DFT results

At the r²SCAN+rVV10 level, LiGdAg8Cd2Sn4Se8S8 (space group No. 5) shows an enthalpy of formation of -0.53 eV per atom.
According to DFT-r2SCAN, Hf3Ti2Si3 (space group P63/mcm) has an enthalpy of formation of -0.87 eV per atom.
At the r²SCAN0 level, Sr$_{8}$Ca$_{7}$AuO$_{16}$ (space group No. 2) shows an enthalpy of formation of -2.81 eV per atom.
According to DFT-r2SCAN, RbW2O6 (space group Cmmm) has an enthalpy of formation of -2.31 eV per atom.
According to DFT-HSE06, Al$_{15}$Ti$_{8}$NbO$_{40}$ (space group No. 6) has an enthalpy of formation of -3.11 eV per atom.
According to DFT-r2SCAN, Be$_{2}$In$_{2}$O$_{5}$ (space group No. 2) has an enthalpy of formation of -2.23 eV per atom.
According to DFT-HSE06, AlCrO$_{3}$ (space group No. 161) has an enthalpy of formation of -2.74 eV per atom.
At the DFT-HSE06 level, Si$_{9}$P$_{4}$S$_{12}$ (space group No. 215) (spin polarisation off) shows an enthalpy of formation of -0.59 eV per atom.
According to r²SCANh, Mg$_{8}$Cd$_{16}$Zn$_{7}$PdO$_{32}$ (space group No. 12) has an enthalpy of formation of -1.66 eV per atom.
According to DFT-r2SCAN, TaW2C3 (space group P63/mmc) has an enthalpy of formation of -0.24 eV per atom.
According to DFT-HSE06, Sc$_{2}$V$_{2}$O$_{7}$ (space group No. 227) has an enthalpy of formation of -3.06 eV per atom.
At the r²SCAN+rVV10 level, LuYO$_{2}$(O$_{2}$) (space group No. 11) shows an enthalpy of formation of -3.27 eV per atom.
According to DFT-HSE06, ordered WSe$_{1.5}$S$_{0.5}$ (space group No. 194) has an enthalpy of formation of -0.70 eV per atom.
At the DFT-r2SCAN level, SrGeTeO6 (space group P312) shows an enthalpy of formation of -1.99 eV per atom.
As measured, BaMoO4 (tetragonal, I41/a) has a formation enthalpy of -1538 kJ/mol. According to r²SCAN+U+rVV10, BaMoO4 (space group Ia-3d) has an enthalpy of formation of -2.53 eV per atom.
According to DFT-r2SCAN, CuNi$_{2}$Se$_{6}$ (space group No. 61) has an enthalpy of formation of -0.26 eV per atom.
According to DFT-r2SCAN, Rb$_{2}$Sn$_{2}$O$_{3}$ (space group No. 199) has an enthalpy of formation of -1.57 eV per atom.
At the r²SCAN+rVV10 level, BaGaThN$_{3}$ (space group No. 15) shows an enthalpy of formation of -1.24 eV per atom.
According to DFT-r2SCAN, ThIr (space group No. 63) has an enthalpy of formation of -1.09 eV per atom.
At the DFT-r2SCAN level, KTaAs2 (space group R-3m) shows an enthalpy of formation of -0.53 eV per atom.
At the DFT-r2SCAN level, Mg$_{2}$Sc$_{7}$InTiTe$_{14}$Se$_{2}$ (space group No. 160) shows an enthalpy of formation of -1.27 eV per atom.
At the DFT-r2SCAN level, Sc6B8NF (space group P3m1) shows an enthalpy of formation of -1.28 eV per atom.
According to r²SCAN+rVV10, SnGe6Si (space group R3m) has an enthalpy of formation of 0.05 eV per atom.
At the DFT-r2SCAN level, Ti$_{4}$Ir$_{2}$B$_{3}$C$_{2}$ (space group No. 164) (spin polarisation off) shows an enthalpy of formation of -0.82 eV per atom.